Computed values

ZrTi2Co (Cmcm) / RPBE / RPBE adsorption energy of C 0.18 eV
TiMoB2(111) surface (Amm2), slab: large / RPBE / RPBE adsorption energy of O -1.545 eV
EuNiIn5 (P4/mmm), interstitial Cl / DFT-r2SCAN / Cl binding energy (one added atom) -0.13 eV / relaxation volume of one Cl interstitial 23.1 Å^3 / change in the cell's net magnetic moment due to a single chlorine interstitial 0.00 μ_B
Sn2WO5 (P2_1/c) / r²SCAN+rVV10 / enthalpy of formation -1.89 eV per atom
Sc2Zr3Ge4 (P4_12_12) / DFT-r2SCAN / magnetic moment 0.00 μB/atom
CsCuHfSe3 (Cmcm) / r²SCAN+rVV10 / magnetic moment 0.00 μB/atom
Ba15WP48 (P1) / r²SCAN+rVV10 / atomic volume 24.8 Å³ per atom
Ti12Sn3O30(NO2) (C2), (001) surface / DFT-r2SCAN / surface formation energy 1.08 J/m^2
PbTe2(112) surface (I4/mcm) / DFT-PBEsol / E_vac − EF 4.25 eV
Zr2Cd3In3(001) surface (Pmmm) / RPA, on RPBE's structures / ΔE_ads of CO at the RPA level -1.51 eV
icosahedral boron arsenide (B6As), (02-21) surface / r²SCAN+rVV10 (remark: may be polar) / surface formation energy 2.96 J/m^2
Co2TaGa (Fm-3m), spin polarization neglected / DFT-r2SCAN / volumetric mass density 12.06 g/cm^3 / cohesive energy per atom 5.26 eV per atom / total DOS at the Fermi energy 1.241 per eV per atom
NiZn4 (I4/m) / DFT-r2SCAN / magnetic moment 0.00 μB/atom
GaAl2N3 (Cm), neutral N monovacancy, N-rich / DFT-r2SCAN / defect formation enthalpy ΔHf 4.62 eV
BiMg4Al3Cr4S16 (P2/m) / DFT-HSE06 / site magnetic moment (max.) 2.84 μ_B / μ0M 0.00 T / energy of the lowest non-ferromagnetic order relative to the ferromagnetic state -5 meV per magnetic atom
AuRhTe4(111) surface (C2/m) / r²SCAN+rVV10 / surface formation energy 0.60 J/m^2
Ag8Cd15Al8SnS32 (I-4) / r²SCANh / calculated Eg 1.62 eV
enargite-type Cu3PSe4, S interstitial / the study of a defect (r²SCAN, against HSE06's band edges) / E_form (mid-gap Fermi level, growth conditions favoring the defect) 1.99 eV / interstitial E_f at EF = Eg/2 (elemental chemical potential) 1.65 eV
ferroelectric orthorhombic HfO2, F interstitial / the study of a defect (r²SCAN, against HSE06's band edges) / E_form (mid-gap Fermi level, growth conditions favoring the defect) 0.99 eV / interstitial E_f at EF = Eg/2 (elemental chemical potential) -1.81 eV
P4S4(100) surface (P2_1/c) / r²SCAN+rVV10 / surface formation energy 0.16 J/m^2
CsCaCo4P4 (P4/mmm) / DFT-PBEsol / atomic volume 16.8 Å³ per atom
Ca2ScO3 (Immm), C interstitial / DFT-r2SCAN / C binding energy (one added atom) -2.71 eV / relaxation volume of one C interstitial 16.5 Å^3 / change in the cell's net magnetic moment due to a single carbon interstitial 0.00 μ_B
Sc5O6(001) surface (C2/m) / DFT-r2SCAN / surface formation energy 1.46 J/m^2
In2Se2S (Cc) / DFT-r2SCAN / atomic volume 29.1 Å³ per atom